First-principles data

GGA-PBEsol predicts that off-center Cl on Ta's site in Si1 Ta2 (space group I4/mcm, #140) (remark: not checked against measurements) has a formation energy relative to the most stable Cl site in the extreme Ta-rich limit, where a native defect has zero formation energy of 3.09 eV, a formation energy relative to the most stable Cl site in the extreme Si-rich limit, where a native defect has zero formation energy of 0.00 eV and an E_f − E_f,min for Cl sites at mid-range chemical potentials of 0.19 eV.
r²SCAN predicts that off-center Cl on Al's site in Al3 Zr4 (space group P6/mmm, #191) (remark: not checked against measurements; it's magnetic in only some functionals) has a formation energy relative to the most stable Cl site in the extreme Zr-rich limit, where a native defect has zero formation energy of 0.00 eV, a formation energy relative to the most stable Cl site in the extreme Al-rich limit, where a native defect has zero formation energy of 1.18 eV and an E_f − E_f,min for Cl sites at mid-range chemical potentials of 0.00 eV.
GGA-PBEsol predicts that Cl on Si's site in Mo5Si3 (space group I4/mcm) (the 8h Si site) (remark: not checked against measurements) has a formation energy relative to the most stable Cl site in the extreme Mo-rich limit, where a native defect has zero formation energy of 0.00 eV, a formation energy relative to the most stable Cl site in the extreme Si-rich limit, where a native defect has zero formation energy of 1.54 eV and an E_f − E_f,min for Cl sites at mid-range chemical potentials of 0.20 eV.
GGA-PBEsol predicts that Cl_i in Al2 Ti1 (space group Cmmm, #65) (axes labelled so that a is shorter than b) (remark: not checked against measurements; a host atom left its site as it relaxed) has a formation energy relative to the most stable Cl site in the extreme Al-rich limit, where a native defect has zero formation energy of 2.36 eV, a formation energy relative to the most stable Cl site in the extreme Ti-rich limit, where a native defect has zero formation energy of 1.43 eV and an E_f − E_f,min for Cl sites at mid-range chemical potentials of 1.63 eV.
r²SCAN gives Cl_Si in Rh1 Si1 (space group P2_13, #198) (remark: not checked against measurements) a formation energy relative to the most stable Cl site in the extreme Rh-rich limit, where a native defect has zero formation energy of 0.00 eV, a formation energy relative to the most stable Cl site in the extreme Si-rich limit, where a native defect has zero formation energy of 0.80 eV and an E_f − E_f,min for Cl sites at mid-range chemical potentials of 0.00 eV.
r²SCAN gives Cl_i in Os1 Si1 (space group Pm-3m, #221) (remark: not checked against measurements; may not be converged with the cell's size) a formation energy relative to the most stable Cl site in the extreme Os-rich limit, where a native defect has zero formation energy of 5.34 eV, a formation energy relative to the most stable Cl site in the extreme Si-rich limit, where a native defect has zero formation energy of 5.41 eV and an E_f − E_f,min for Cl sites at mid-range chemical potentials of 4.61 eV.
r²SCAN predicts that Cl_Y in Al2 Y1 (space group Fd-3m, #227) (remark: not checked against measurements) has a formation energy relative to the most stable Cl site in the extreme Al-rich limit, where a native defect has zero formation energy of 0.00 eV, a formation energy relative to the most stable Cl site in the extreme Y-rich limit, where a native defect has zero formation energy of 1.89 eV and an E_f − E_f,min for Cl sites at mid-range chemical potentials of 0.00 eV.
RPBE predicts that Cl_Mo in Mo (space group Im-3m, #229) (remark: not checked against measurements) has a site energy of Cl relative to its most favourable site, E_f − E_f,min of 0.00 eV.
RPBE gives Cl_Sc in Al2 Sc1 (space group Fd-3m, #227) (remark: not checked against measurements) a formation energy relative to the most stable Cl site in the extreme Al-rich limit, where a native defect has zero formation energy of 0.00 eV, a formation energy relative to the most stable Cl site in the extreme Sc-rich limit, where a native defect has zero formation energy of 1.60 eV and an E_f − E_f,min for Cl sites at mid-range chemical potentials of 0.22 eV.
GGA-PBEsol gives off-center Cl on Pd's site in Pd1 Si1 (space group Pnma, #62) (remark: not checked against measurements) a formation energy relative to the most stable Cl site in the extreme Pd-rich limit, where a native defect has zero formation energy of 2.62 eV, a formation energy relative to the most stable Cl site in the extreme Si-rich limit, where a native defect has zero formation energy of 0.00 eV and an E_f − E_f,min for Cl sites at mid-range chemical potentials of 1.02 eV.
RPBE gives off-center Cl on Hf's site in HfSi (space group Pnma) (remark: not checked against measurements) a formation energy relative to the most stable Cl site in the extreme Hf-rich limit, where a native defect has zero formation energy of 5.31 eV, a formation energy relative to the most stable Cl site in the extreme Si-rich limit, where a native defect has zero formation energy of 0.00 eV and an E_f − E_f,min for Cl sites at mid-range chemical potentials of 1.93 eV.
r²SCAN gives Cl_i in Al3 Y1 (space group P6_3/mmc, #194) (remark: not checked against measurements) a formation energy relative to the most stable Cl site in the extreme Al-rich limit, where a native defect has zero formation energy of 0.74 eV, a formation energy relative to the most stable Cl site in the extreme Y-rich limit, where a native defect has zero formation energy of 1.63 eV and an E_f − E_f,min for Cl sites at mid-range chemical potentials of 1.04 eV.